[LDA+U] (100)-oriented orthorhombic BiO3V surface (space group Pnma, #62), thickness t = 5.6 Å: net magnetic moment = 0.38 μB per atom
[DFT-HSE06] rhombohedral Fe3Ni (space group R-3m, #166): net magnetic moment = 2.40 μB per atom
[SCAN+rVV10] orthorhombic HLiNd2O3 (space group Immm, #71): net magnetic moment = 0.86 μB per atom
[PBEsol+SOC] tetragonal GdMnSi (space group P4/nmm, #129): net magnetic moment = 3.05 μB per atom [experimental value: saturation moment per atom 1.7 μB (PbFCl type, 77 K, magnetisation)]
[DFT-r2SCAN] (110)-oriented tetragonal Co4Sc5Sn surface (space group P4/mmm, #123), thickness t = 4.3 Å: net magnetic moment = 0.34 μB per atom
[DFT-PBEsol] sanguite (Cl3CuK) (space group P21/c, #14), (001)-oriented surface, thickness t = 8.6 Å (remark: not the ground state; doubtful): net magnetic moment = 0.04 μB per atom
[PBEsol+SOC] tetragonal BaFeP2W (space group I-4m2, #119): net magnetic moment = 0.42 μB per atom
[r²SCAN+SOC] hexagonal FeScSi (space group P-62m, #189): net magnetic moment = 0.58 μB per atom